{"formula": "vanadium boride VB3", "sg": "C2/m", "xc": "r²SCAN", "mean Bader basin volume (V) [Å³]": 7.8, "mean Bader basin volume (B) [Å³]": 7.7}
{"formula": "Hf-Co-Cu compound Hf4Co3Cu", "sg": "Pmm2", "xc": "r²SCAN", "states at the Fermi level per eV per atom of its element (Hf 5d)": 0.79, "states at the Fermi level per eV per atom of its element (Co 3d)": 0.40, "states at the Fermi level per eV per atom of its element (Cu 3d)": 0.075}
{"formula": "cesium copper phosphide Cs2CuP", "sg": "Cmcm", "xc": "r2SCAN+rVV10", "elastic constant (C11) [GPa]": 45.8, "elastic constant (C12) [GPa]": 13.0, "elastic constant (C13) [GPa]": 10.5, "elastic constant (C22) [GPa]": 35.1, "elastic constant (C23) [GPa]": 21.7, "elastic constant (C33) [GPa]": 32.1}
{"formula": "cubic strontium stannate", "sg": "Pm-3m", "xc": "r²SCAN", "mean electron mass [electron masses]": 0.23}
{"formula": "calcium cadmium fluoride CaCdF4", "sg": "P4/mmm", "xc": "r²SCAN", "mean Bader basin volume (Ca) [Å³]": 11.2, "mean Bader basin volume (Cd) [Å³]": 13.8, "mean Bader basin volume (F) [Å³]": 13.6}
{"formula": "Ni-Pt-Cu compound NiPtCu", "sg": "P4/nmm", "xc": "r²SCAN", "bulk modulus [GPa]": 210}
{"formula": "scandium hafnium nitride Sc4HfN4", "sg": "R-3m", "xc": "r²SCAN", "states at the Fermi level per eV per atom of its element (Sc 3d)": 0.65, "states at the Fermi level per eV per atom of its element (Hf 5d)": 0.26, "states at the Fermi level per eV per atom of its element (N 2p)": 0.060}
{"formula": "Li6FeV3(PO4)6", "sg": "P1", "xc": "r2SCAN+U", "mean Bader basin volume (Li) [Å³]": 3.5, "mean Bader basin volume (Fe) [Å³]": 7.6, "mean Bader basin volume (V) [Å³]": 8.0, "mean Bader basin volume (P) [Å³]": 2.8, "mean Bader basin volume (O) [Å³]": 15.6}
{"formula": "Cs6H2BrF3", "sg": "C2/m", "xc": "r2SCAN+rVV10", "electron mass (along b) [m_e]": 0.58, "electron mass (at 19° from c) [m_e]": 1.0, "electron mass (at 19° from the normal to the bc plane) [m_e]": 1.2}
{"formula": "Pu(BH4)3", "sg": "Fm-3c", "xc": "r²SCAN", "volume [Å³ per atom]": 11.2}
{"formula": "rubidium copper gallium fluoride RbCuGaF6", "sg": "C2", "xc": "r2SCAN+U", "other spins edge below the valence band top [eV]": 0.57, "other spins edge above the conduction band bottom [eV]": 2.39}
{"formula": "Mg3Ag2Au", "sg": "P4/mmm", "xc": "r²SCAN", "remark": "metallic, and in good metals electrons carry most of the heat", "electronic thermal conductivity by Wiedemann Franz at 300 K [W/(m K)]": 140, "bulk over shear modulus": 2.27, "longitudinal sound speed [km/s]": 4.02, "transverse sound speed [km/s]": 2.12, "mean sound speed [km/s]": 2.37, "Debye temperature [K]": 270, "minimum lattice thermal conductivity [W/(m K)]": 0.67}